DFT results

crystal  symmetry  case  theory  result
CrFeB4 (chromium iron boride)  P-6m2  ε = +2% along [1-100], all other strain components zero  PW91  density of states within about 0.2 eV of the Fermi level 0.486 states/eV per atom
HfWO4 (hafnium tungsten oxide)  P4/mmm  under biaxial strain of +1% in the (110) plane  PBEsol  density of states within about 0.2 eV of the Fermi level 0.731 states/eV per atom; energy relative to the unstrained cell 3.508 meV/atom; mean in-plane stress, positive in tension 5.531 GPa
RhCu intermetallic  P-6m2  under biaxial strain of -1% in the (0001) plane  PBEsol  density of states within about 0.2 eV of the Fermi level 1.365 states/eV per atom; mean Fermi velocity 2.701 10⁵ m/s; energy relative to the unstrained cell 3.608 meV/atom; mean in-plane stress, positive in tension -4.685 GPa; spin polarisation near the Fermi level -4.37 %
TaW2MoN4 (tantalum tungsten molybdenum nitride)  P3m1  under biaxial strain of -1.2% in the (0001) plane  r2SCAN  density of states within about 0.2 eV of the Fermi level 0.666 states/eV per atom
CuO (copper oxide)  P4_2/mmc  under biaxial strain of +4.5% in the (100) plane  LDA  density of states within about 0.2 eV of the Fermi level 0.561 states/eV per atom; mean Fermi velocity 2.974 10⁵ m/s
PbCuTiO4 (lead copper titanium oxide)  I4mm  -  PBE  density of states within about 0.2 eV of the Fermi level 0.157 states/eV per atom
TiTa2Nb2N5 (titanium tantalum niobium nitride)  C2/m  (010)-plane biaxial strain: +3%, cell clamped out of plane  PBEsol  density of states within about 0.2 eV of the Fermi level 0.375 states/eV per atom; energy relative to the unstrained cell 41.29 meV/atom; mean in-plane stress, positive in tension 19.50 GPa
MoReS2Se2  -  2D form, uniaxial ΔL/L_0 = +3% along the in-plane direction orthogonal to a shortest lattice vector  PBE+SOC  density of states within about 0.2 eV of the Fermi level 0.477 states/eV per atom